When Nb2Ge3 (space group I4/mmm, No. 139) (on the lattice of W2Ge3) is calculated with LDA, the density of states within about 0.2 eV of the Fermi energy is 0.489 states/eV per atom. We ran PBEsol on VRh (space group Pmma, No. 51) and found that its formation energy is -0.35 eV/atom. When ordered MgS0.5Te0.5 (space group R3m, No. 160) is calculated with HSE06, the calculated bandgap is 2.33 eV. When ZrAgGa2 (space group P4/mmm) (+3% biaxial strain in the (001) plane) is calculated with PBEsol, the cell volume per atom is 17.6 Å³ per atom. When Ti2InC (space group P63/mmc, No. 194) (-1.5% uniaxial strain along [0001]) is calculated with HSE06, the calculated bandgap is 0.00 eV. When unstrained Ti2InC (P63/mmc) is measured, the band gap is 0 eV (a metal, no gap). We ran TPSS on AgLa2Y (space group P4mm, No. 99) and found that its density of states within about 0.2 eV of the Fermi energy is 1.423 states/eV per atom and its average v_F is 2.710 10⁵ m/s. When ordered Ta0.25Nb0.75P (space group Cm, No. 8) is calculated with r2SCAN+rVV10, the formation energy is -1.11 eV/atom. When RbLi2As (space group Fm-3m, No. 225) is calculated with AM05, the cell volume per atom is 21.5 Å³ per atom. When Ca2PSb2 (space group Immm, No. 71) is calculated with r²SCAN, the min. optical phonon freq. at Γ (imag. as negative) is 69.86 cm⁻¹. When CaPt3B (space group P4mm, No. 99) is calculated with AM05, the calculated bandgap is 0.00 eV. When W2CoIr3 (space group R-3m, No. 166) is calculated with LDA (remark: not the ground state; doubtful: it includes the strain energy of another functional's geometry), the formation energy is 0.14 eV/atom. When ZrSn2S3Se3 (space group R3, No. 146) is calculated with HSE06+D3(BJ), the calculated smallest direct gap is 1.514 eV and the harmonic mean of the directional hole effective masses is 0.610 m_e.